DFT results

Task: estimate the r2SCAN+rVV10 result for the ligand transfer F* + HBr → Br* + HF, which hands Br to a top Zn atom (originally bonded to 5 F) on ZnF2(110) (1.65 nm² cell).
Answer: equilibrium length of the newly formed Br-Zn bond in the optimized product structure 2.65 angstrom